Simulation summary

Within r2SCAN+rVV10, Ba4As2Te [I41/amd, tetragonal] is found to have a field gradient Vzz (Ba) of 1.31 ×10²¹ V/m², a field gradient's asymmetry (Ba) of 0.29, a quadrupole coupling size (Ba) of 7.47 MHz, a highest NQR line (Ba) of 3.79 MHz, a field gradient Vzz (As) of -3.88 ×10²¹ V/m² and a field gradient's asymmetry (As) of 0.93.
Ti4ScBiBa4O15 [Cmmm, orthorhombic] was studied in r2SCAN, where its field gradient Vzz (Bi) equals -4.39 ×10²¹ V/m², its field gradient's asymmetry (Bi) equals 0.22, its quadrupole coupling size (Bi) equals 44.8 MHz, its highest NQR line (Bi) equals 7.44 MHz, its field gradient Vzz (Sc) equals -5.13 ×10²¹ V/m² and its field gradient's asymmetry (Sc) equals 0.46.
CoYCsS3 [Cmcm, orthorhombic] was studied in r2SCAN+rVV10, where its field gradient Vzz (Cs) equals 6.79 ×10²¹ V/m², its field gradient's asymmetry (Cs) equals 0.69, its quadrupole coupling size (Cs) equals 0.563 MHz, its highest NQR line (Cs) equals 0.114 MHz, its field gradient Vzz (Y) equals 3.88 ×10²¹ V/m² and its field gradient's asymmetry (Y) equals 0.29.
Sr2(Cl2)(SeO4)2 [C2/m] was studied in r2SCAN, where its field gradient Vzz (Sr) equals -3.52 ×10²¹ V/m², its field gradient's asymmetry (Sr) equals 0.12, its quadrupole coupling size (Sr) equals 25.9 MHz, its highest NQR line (Sr) equals 4.32 MHz, its field gradient Vzz (Se) equals 2.35 ×10²¹ V/m² and its field gradient's asymmetry (Se) equals 0.71.
Ta2InSe4 [Imm2, orthorhombic] was studied in r2SCAN+rVV10, where its field gradient Vzz (In) equals -1.83 ×10²¹ V/m², its field gradient's asymmetry (In) equals 0.86, its quadrupole coupling size (In) equals 34.1 MHz, its highest NQR line (In) equals 5.33 MHz, its field gradient Vzz (Ta) equals -10.3 ×10²¹ V/m² and its field gradient's asymmetry (Ta) equals 0.02.
C22H12N2O2S [P-1, triclinic] was studied in r2SCAN+rVV10, where its field gradient Vzz (S) equals 5.47 ×10²¹ V/m², its field gradient's asymmetry (S) equals 0.14, its quadrupole coupling size (S) equals 9.18 MHz and its highest NQR line (S) equals 4.60 MHz.
Within r2SCAN, La2Pd4ZnSb3 [P-4m2] is found to have a field gradient Vzz (La) of -2.75 ×10²¹ V/m², a field gradient's asymmetry (La) of 0.90, a quadrupole coupling size (La) of 13.7 MHz and a highest NQR line (La) of 2.68 MHz.
In2Ni2Ba [P4/nmm, tetragonal] was studied in r2SCAN, where its field gradient Vzz (Ba) equals -0.33 ×10²¹ V/m², its field gradient's asymmetry (Ba) equals 0.00, its quadrupole coupling size (Ba) equals 1.89 MHz and its highest NQR line (Ba) equals 0.946 MHz.
GaKRb2Sb2 [Ibam, orthorhombic] was studied in r2SCAN+rVV10, where its field gradient Vzz (Rb) equals -5.10 ×10²¹ V/m², its field gradient's asymmetry (Rb) equals 0.39, its quadrupole coupling size (Rb) equals 16.5 MHz, its highest NQR line (Rb) equals 8.44 MHz, its field gradient Vzz (K) equals 2.47 ×10²¹ V/m² and its field gradient's asymmetry (K) equals 0.97.
Within r2SCAN, In2ZnBa2 [C2/m, monoclinic] is found to have a field gradient Vzz (Zn) of 1.68 ×10²¹ V/m², a field gradient's asymmetry (Zn) of 0.30, a quadrupole coupling size (Zn) of 4.95 MHz and a highest NQR line (Zn) of 1.46 MHz.
GaZnSrGe2 [I-4m2, tetragonal] was studied in r2SCAN, where its field gradient Vzz (Ge) equals -5.73 ×10²¹ V/m², its field gradient's asymmetry (Ge) equals 0.56, its quadrupole coupling size (Ge) equals 27.1 MHz and its highest NQR line (Ge) equals 4.41 MHz.
Within r2SCAN+rVV10, SeBr2Cl3F6 [C2/m, monoclinic] is found to have a field gradient Vzz (Se) of 0.21 ×10²¹ V/m², a field gradient's asymmetry (Se) of 0.68, a field gradient Vzz (Br) of -75.6 ×10²¹ V/m², a field gradient's asymmetry (Br) of 0.32, a quadrupole coupling size (Br) of 564 MHz and a highest NQR line (Br) of 287 MHz.
Within r2SCAN, SnRhHo [P-62m, hexagonal] is found to have a field gradient Vzz (Sn) of -8.68 ×10²¹ V/m² and a field gradient's asymmetry (Sn) of 0.69.
Rb2KRhH6 [Fm-3m] was studied in r2SCAN, where its field gradient Vzz (Rb) equals 0.00 ×10²¹ V/m², its field gradient Vzz (K) equals 0.00 ×10²¹ V/m², its field gradient Vzz (Rh) equals 0.00 ×10²¹ V/m², its field gradient Vzz (H) equals 1.14 ×10²¹ V/m², its field gradient's asymmetry (H) equals 0.00 and its quadrupole coupling size (H) equals 0.079 MHz.
Within r2SCAN, CdNiMgLa [Cmc21, orthorhombic] is found to have a field gradient Vzz (La) of -5.79 ×10²¹ V/m², a field gradient's asymmetry (La) of 0.50, a quadrupole coupling size (La) of 28.9 MHz, a highest NQR line (La) of 6.03 MHz, a field gradient Vzz (Mg) of 0.59 ×10²¹ V/m² and a field gradient's asymmetry (Mg) of 0.26.
FrBrF4 [Immm, orthorhombic] was studied in r2SCAN, where its field gradient Vzz (Fr) equals -8.58 ×10²¹ V/m² and its field gradient's asymmetry (Fr) equals 0.42.